Computed values

- isolated slab with 5 metal-atom layers built from bulk antipolar Pbca ZrO2 in the (210) orientation, 10.1 x 5.3 x 5.1 Å reference cell for hkl, uncovered surfaces: r²SCAN+rVV10 (remark: not checked against measurements; the k-mesh can miss a band edge) ionization energy of the surface with the higher vacuum level 5.54 eV, IP (surface with the lower vacuum level) 5.43 eV, higher-vacuum-level-side electron affinity 1.97 eV, E_vac − E_CBM on the side where the vacuum level is lower 1.87 eV, calculated band gap (counting any surface states) 3.56 eV
- substrate-free HfO2 film with a thickness of 5 cation layers, cut parallel to the (111) plane of the polar Pca21 crystal, polar c axis, 1 × (3 O → 2 N) per 45 Å² cell on each surface: r²SCAN+rVV10 (remark: the same calculation in HSE06 missed its lab check; the k-mesh can miss a band edge) bulk-based ionization potential (IP) of the positive polar face 6.93 eV, ionization energy from the bulk VBM at the negative polar surface 7.69 eV
- substrate-free Hf0.5Zr0.5O2 film with a thickness of 6 cation layers, cut parallel to the (001) plane of the polar Pca21 crystal, P along c, Hf and Zr ordered on alternate planes, 1×2 in-plane supercell, transfer of 1 O²⁻ per 53 Å² from the negative side to the positive side: HSE06 on r²SCAN+rVV10 geometries (remark: not checked against measurements; it may have no barrier to the lower form; only metastable; the k-mesh can miss a band edge) ionization energy (IE) of the surface toward which the polarization points 8.17 eV, ionization potential of the negatively polarized surface 8.78 eV, electron affinity (positive polarization face) 3.21 eV, EA (negative polar face) 3.83 eV, calculated band gap (counting any surface states) 4.96 eV